DFT results

At the PBE+U level, monoclinic Ba2RuMnO6 (C2/m, monoclinic) shows an a-axis length of 10.01 Å, a lattice constant b of 5.828 Å, a unit-cell edge length c of 14.29 Å and a conventional unit-cell parameter β of 90.60 °.